[HSE06@PBE] rock-salt CsCl (Fm-3m), -2% biaxial strain in the (001) plane: calculated smallest direct gap = 6.432 eV; vs expt.: unstrained CsCl (CsCl type, Pm-3m): band gap = 8.3 eV (mostly low-temperature values)
[GGA-PBE] ZrNbAg2 (Amm2, No. 38): volume = 18.9 Å³ per atom
[PET-OMat-S (machine-learned potential)] hexagonal close-packed lanthanum, ε_biax = -1.6% in the (0001) plane: energy relative to the unstrained cell = 2.501 meV/atom, mean in-plane stress, positive in tension = -0.707 GPa
[LDA] dipotassium diselenide (P-62m, No. 189): calculated band gap = 0.52 eV
[GGA-PBE] HfTiSe2Te2, nanosheet: formation energy = -0.97 eV per atom
[PET-OMAD-S (machine-learned potential)] InAlO3 (R3c, No. 161), uniaxial [1-100] strain of +0.75%: volume = 10.2 Å³ per atom
[GGA-PBE] V2Ni (Fm-3m, No. 225), under 12 GPa pressure (remark: without LO-TO splitting): highest zone-center phonon = 257 cm⁻¹
[GGA-PBE] HfSnO4 (Cmmm), +1% uniaxial strain along [100]: static dielectric constant = 18.2
[GLLB-SC] MgZnO2 (P-4m2): electron effective mass = 0.35 electron masses
[PET-OMAD-S (machine-learned potential)] PtCoNi2Si4 (Pm, No. 6), uniaxial [010] strain of +0.8%: volume = 12.5 Å³ per atom
[GGA-PBEsol] Pb4SSe3 (P4/mmm, No. 123): lattice constant a = 4.249 Å, lattice constant c = 12.18 Å, density = 8.287 g/cm³, mean distance to the nearest neighbour = 2.997 Å
[PET-OMat-S (machine-learned potential)] In4Ga3P6As (Cm, No. 8) (remark: without LO-TO splitting): highest zone-center phonon = 343 cm⁻¹